HfNi2GaAs (space group I4mm), (100) surface, 5.7 Å film / PBEsol / density of states within about 0.2 eV of the Fermi level 0.608 states/eV per atom
ZrSnSe4 (space group P2/m), free-standing 2D crystal, N = 2 layers / LDA (VWN) / density of states within about 0.2 eV of the Fermi level 0.241 states/eV per atom
TaNbWC3 (010) (space group Imm2), film thickness 8.9 Å / PBE / density of states within about 0.2 eV of the Fermi level 0.615 states/eV per atom
NiFe (space group P-6m2) / PBE / density of states within about 0.2 eV of the Fermi level 0.809 states/eV per atom / mean Fermi velocity 3.453 10⁵ m/s / spin polarisation near the Fermi level -53.84 % / largest spin moment on one atom 2.444 μB; vs measured: Fe0.5Ni0.5 (alloy, Fm-3m): ordered moment = 2.6 μB (for Fe, neutron diffraction and magnetometry)
L10 PtZn (110) (space group P4/mmm), film thickness 14.2 Å / revPBE / density of states within about 0.2 eV of the Fermi level 0.287 states/eV per atom
4H hexagonal Ag / SCC-DFTB (tight binding) / density of states within about 0.2 eV of the Fermi level 0.337 states/eV per atom / mean Fermi velocity 11.56 10⁵ m/s
TiRuNiAl (110) (space group P4mm), film thickness 6.5 Å / PBE / density of states within about 0.2 eV of the Fermi level 0.501 states/eV per atom
KFe2As2 (space group I4/mmm) / PBE / density of states within about 0.2 eV of the Fermi level 0.815 states/eV per atom / spin polarisation near the Fermi level -64.54 % / largest spin moment on one atom 0.908 μB